First-principles data

optB86b-vdW run on AbA BcB AbA polytype of 3-layer WSe₂, registry given bottom first, anions in caps (remark: not checked against measurements) finished: atom-averaged electrostatic potential of layer 2 minus that of layer 1 (counting from the bottom) = -39.3 mV, atom-averaged electrostatic potential of layer 3 minus that of layer 2 (counting from the bottom) = 39.3 mV
rev-vdW-DF2 with spin-orbit coupling run on 5-layer stack of MoS2 in AbA BcB CbC AcA CaC stacking, registry given bottom first, anions in caps (remark: not checked against measurements) finished: atom-averaged electrostatic potential of layer 2 minus that of layer 1 (counting from the bottom) = -53.0 mV, atom-averaged electrostatic potential of layer 3 minus that of layer 2 (counting from the bottom) = 0.1 mV, atom-averaged electrostatic potential of layer 4 minus that of layer 3 (counting from the bottom) = 61.7 mV, atom-averaged electrostatic potential of layer 5 minus that of layer 4 (counting from the bottom) = -8.9 mV
HSE06 on r²SCAN+rVV10 geometries run on 5-layer WS₂ slab with the stacking sequence AbA BcB AbA BaB AcA, registry given bottom first, anions in caps (remark: not checked against measurements) finished: atom-averaged electrostatic potential of layer 2 minus that of layer 1 (counting from the bottom) = -41.4 mV, atom-averaged electrostatic potential of layer 3 minus that of layer 2 (counting from the bottom) = 48.8 mV, atom-averaged electrostatic potential of layer 4 minus that of layer 3 (counting from the bottom) = -0.2 mV, atom-averaged electrostatic potential of layer 5 minus that of layer 4 (counting from the bottom) = -54.3 mV
rev-vdW-DF2 run on 5-layer stack of BN in Ab Bc Ab Bc Ab stacking, registry given bottom first, anions in caps (remark: not checked against measurements) finished: atom-averaged electrostatic potential of layer 2 minus that of layer 1 (counting from the bottom) = 156.9 mV, atom-averaged electrostatic potential of layer 3 minus that of layer 2 (counting from the bottom) = -128.7 mV, atom-averaged electrostatic potential of layer 4 minus that of layer 3 (counting from the bottom) = 128.7 mV, atom-averaged electrostatic potential of layer 5 minus that of layer 4 (counting from the bottom) = -156.9 mV